DFT results

We ran r2SCAN+rVV10 on a two-dimensional (2D) nanosheet of orthorhombic germanium(II) sulfide (space group No. 62) (1L nanosheet) (remark: doubtful) and found that its electron effective mass is 0.26 m_e. We ran LDA on a two-dimensional (2D) nanosheet of trigonal Hf₃Se₅S (space group No. 157) (layer count 2) and found that its ionization potential is 5.8 eV. When the (0001) surface of trigonal scandium sesquioxide (space group No. 164) (11.1 Å thick) is calculated with rigid-ion Morse (force field), the surface energy is 0.5 J/m2. When monoclinic CoGe (space group C2/m) is calculated with MS2 (remark: doubtful: it includes the strain energy of another functional's geometry), the formation energy is -0.3 eV/atom. We ran LDA on Ta substituting for Nb (site 4 of 4) in Nb4Se7Te (space group P3m1) (1 in 12) (remark: doubtful) and found that its density of states within about 0.4 eV of the Fermi level is 0.734 states/eV per atom. When the (100) surface of orthorhombic In₂PAs (space group No. 31) (8.6 Å thick) is calculated with r2SCAN+D3(BJ) (remark: doubtful: it includes the strain energy of another functional's geometry), the surface energy is 0.7 J/m2. We ran rev-vdW-DF2 on the (100) surface of α-LiSiNO (10.4 Å thick) and found that its ionization potential is 6.2 eV. We ran PBE on the (010) surface of monoclinic Mg₃ZnO₄ (space group No. 12) (6.0 Å thick) and found that its calculated smallest direct gap is 1.465 eV.